formula, system, theory, remark, ground-state QTAIM charge of Ta [e], Bader charge of Ta with the core hole (hole charge included) [e], spread of the Ta 4f7/2 initial-state shifts across like atoms (highest minus lowest) [eV]
pristine Ta(110), "surface Ta atom (bonded to H and 10 Ta; level with the adsorbate-free surface's top heavy atom; one of 2 alike) beside the adsorbed product of the step NH3 → NH2* + H* (NH3 dissociates at a bond to H), coverage 0.81 per nm²", r²SCAN on r²SCAN+rVV10 geometries, the product may have lower forms, 0.09, -0.62, 0.08
"bare θ-TaN(0001), ending in Ta", "surface Ta atom (bonded to H and 3 N; level with the adsorbate-free surface's top heavy atom; one of 2 alike) beside reacted EtSH (split into C2H5 (on Ta), S (on Ta) and H (on Ta)), coverage 1.12 per nm²", r²SCAN on r²SCAN+rVV10 geometries, "the surface is metastable, as it has a lower form; other products may be lower", 0.99, 0.28, 0.16